Calculated properties

Crystal	Space group	System	Theory	Remark	Result
Cu2Sb	P4/nmm	(001) surface, 6.1 Å film	r2SCAN+SOC	-	electronic density of states near the Fermi level (within about 0.2 eV) 0.347 states/eV per atom
hcp Cu	-	(0001) face, d_slab = 8.2 Å	PBEsol	-	electronic density of states near the Fermi level (within about 0.2 eV) 0.363 states/eV per atom
rock-salt HfN	Fm-3m	(001) surface, 11.3 Å film	PBE	-	electronic density of states near the Fermi level (within about 0.2 eV) 0.328 states/eV per atom
Ta3CN2	Amm2	-	WC	-	electronic density of states near the Fermi level (within about 0.2 eV) 0.219 states/eV per atom
PbGe	#156	(11-20) face, d_slab = 7.8 Å	AM05	-	electronic density of states near the Fermi level (within about 0.2 eV) 0.411 states/eV per atom
RuCoNi	#11	(010) face, d_slab = 3.8 Å	PBEsol	-	electronic density of states near the Fermi level (within about 0.2 eV) 1.759 states/eV per atom; spin polarisation near the Fermi level -12.08 %; largest on-site spin moment 1.468 μ_B
MoC	-	(11-20)-oriented slab, around 7 angstroms thick, outermost carbon swapped out for germanium	PBE	-	electronic density of states near the Fermi level (within about 0.2 eV) 0.600 states/eV per atom
PtNiGeSi	#11	(010) face, d_slab = 7.1 Å	PBEsol	-	electronic density of states near the Fermi level (within about 0.2 eV) 0.516 states/eV per atom
RuCo6	#12	(100) face, d_slab = 3.9 Å	PBEsol	-	electronic density of states near the Fermi level (within about 0.2 eV) 1.665 states/eV per atom; spin polarisation near the Fermi level -42.07 %; largest on-site spin moment 1.768 μ_B
GdPt3	#221	(111) face, d_slab = 9.4 Å	r2SCAN	-	electronic density of states near the Fermi level (within about 0.2 eV) 0.817 states/eV per atom; spin polarisation near the Fermi level 5.82 %; largest on-site spin moment 7.038 μ_B
hexagonal YPdAl	#189	-	PBE	-	electronic density of states near the Fermi level (within about 0.2 eV) 0.729 states/eV per atom
PdSi	#198	(001) face, d_slab = 9.8 Å	r2SCAN	-	electronic density of states near the Fermi level (within about 0.2 eV) 0.361 states/eV per atom
Fe2CoNi	P4/mmm	(110) surface, 6.1 Å film	PBEsol	doubtful: the cell's symmetry or starting geometry may have kept it from a lower structure	electronic density of states near the Fermi level (within about 0.2 eV) 0.950 states/eV per atom; spin polarisation near the Fermi level -66.61 %; largest on-site spin moment 2.864 μ_B
ordered NbAs0.5P0.5	#44	(010) face, d_slab = 6.9 Å	PBE+rVV10L	-	electronic density of states near the Fermi level (within about 0.2 eV) 0.663 states/eV per atom
TiCu	-	(001)-oriented slab, slab thickness of about 12 Å	PBE	-	electronic density of states near the Fermi level (within about 0.2 eV) 1.162 states/eV per atom
TiS2	#164	two-dimensional crystal, 3-layer-thick film	PBEsol	doubtful	electronic density of states near the Fermi level (within about 0.2 eV) 0.164 states/eV per atom
HfSn	#166	(11-20) face, d_slab = 8.0 Å	PBE	-	electronic density of states near the Fermi level (within about 0.2 eV) 0.513 states/eV per atom
ordered Sn0.5Ge0.5	#216	-	r2SCAN	doubtful	electronic density of states near the Fermi level (within about 0.2 eV) 0.024 states/eV per atom
KNiS2	C2/c	(001) surface, 10.2 Å film	PBEsol	-	electronic density of states near the Fermi level (within about 0.2 eV) 0.795 states/eV per atom
MnSnGe	P4/nmm	(100) surface, 6.5 Å film	PBE	not the ground state	electronic density of states near the Fermi level (within about 0.2 eV) 0.643 states/eV per atom; spin polarisation near the Fermi level -25.35 %; largest on-site spin moment 2.688 μ_B
SbGaSe2Te	#160	two-dimensional crystal, 2-layer-thick film	WC	doubtful	electronic density of states near the Fermi level (within about 0.2 eV) 0.165 states/eV per atom
TiAl4	#12	(100) face, d_slab = 3.6 Å	r2SCAN+rVV10	-	electronic density of states near the Fermi level (within about 0.2 eV) 0.867 states/eV per atom
YAlGe	Cmcm	(100) surface, 8.1 Å film	r2SCAN	-	electronic density of states near the Fermi level (within about 0.2 eV) 0.414 states/eV per atom
beta-Sn	-	(110) face, d_slab = 10.3 Å	PBE	-	electronic density of states near the Fermi level (within about 0.2 eV) 0.531 states/eV per atom
Hf2ZrC3	#71	-	optB88-vdW	-	electronic density of states near the Fermi level (within about 0.2 eV) 0.142 states/eV per atom
MoFePtNi	#99	(110) face, d_slab = 7.6 Å	PBE	-	electronic density of states near the Fermi level (within about 0.2 eV) 0.932 states/eV per atom; spin polarisation near the Fermi level -35.03 %; largest on-site spin moment 2.992 μ_B
ZrTiSi2	Pmc21	(010) surface, 15.5 Å film	optB88-vdW	-	electronic density of states near the Fermi level (within about 0.2 eV) 0.630 states/eV per atom
TaW	-	(010)-oriented slab, slab thickness ca. 9 Å, Miller indices {110} in the underlying cubic lattice, Nb substitution at the outermost Ta positions	PBE	-	electronic density of states near the Fermi level (within about 0.2 eV) 0.768 states/eV per atom
Ti2CN	#59	-	PBEsol	-	electronic density of states near the Fermi level (within about 0.2 eV) 0.286 states/eV per atom
CrNiTe2	#44	-	PBEsol	-	electronic density of states near the Fermi level (within about 0.2 eV) 0.761 states/eV per atom; spin polarisation near the Fermi level 12.42 %; largest on-site spin moment 3.396 μ_B
hexagonal close-packed Y	-	(10-10) face, d_slab = 15.6 Å	LDA	-	electronic density of states near the Fermi level (within about 0.2 eV) 1.940 states/eV per atom
TiSnS4	#12	two-dimensional crystal, 3-layer-thick film	LDA	doubtful	electronic density of states near the Fermi level (within about 0.2 eV) 0.199 states/eV per atom